DFT results

| Crystal | Case | Theory | Remark | Result |
|---|---|---|---|---|
| substitutional Y on the Al site at the 180° domain wall lying in the (10-10) plane of wurtzite AlN | IDB* zigzag wall, q = 0, 185 Å² of wall per defect | r²SCAN+rVV10 | - | shortest bond of Y (at its best place at the wall) 2.15 Å; Bader charge of Y (at its best place at the wall) 1.98 e; shortest bond of Y (in its preferred domain) 2.16 Å; Bader charge of Y (in its preferred domain) 1.96 e |
| Y_Hf + V_O complex at the (010)-plane 180° domain wall in Pca2₁ orthorhombic HfO2 | sign change of the tetragonal order parameter at a locally Pbca wall, polar sheets in register, charge +1 defect at (x, y, z) = (0, 0, 0) and (-0.25, -0.25, 0.25) of the nonpolar parent cell, 3-fold O site, one such defect every 53 Å² of wall | r²SCAN+rVV10 | the defect changes its form as the wall passes | shortest bond of Y (in its preferred domain) 2.17 Å; Bader charge of Y (in its preferred domain) 2.22 e |
| Y substituting for Hf at the 180° domain wall on (010) in ferroelectric orthorhombic (Pca2_1) Hf0.5Zr0.5O2 | with the tetragonal pattern kept and the polar layers in register, cations ordered in planes that alternate along c, at +1% biaxial strain across the polar axis, charge -1, defect at (0, 0, 0) of the non-polar parent's cell, one defect per 53 Å² of wall | r²SCAN+rVV10 | - | shortest bond of Y (at its best place at the wall) 2.17 Å; Bader charge of Y (at its best place at the wall) 2.25 e; shortest bond of Y (in its preferred domain) 2.17 Å; Bader charge of Y (in its preferred domain) 2.25 e |
| Y_Zr + V_O complex at the (010)-plane 180° domain wall in Pca2₁ orthorhombic ZrO2 | sign change of the tetragonal order parameter at a locally Pbca wall, polar sheets in register, charge +1 defect at (x, y, z) = (0, 0, 0) and (0.25, -0.25, 0.25) of the nonpolar parent cell, 3-fold O site, one such defect every 54 Å² of wall | r²SCAN+rVV10 | - | shortest bond of Y (at its best place at the wall) 2.12 Å; Bader charge of Y (at its best place at the wall) 2.22 e; shortest bond of Y (in its preferred domain) 2.12 Å; Bader charge of Y (in its preferred domain) 2.22 e |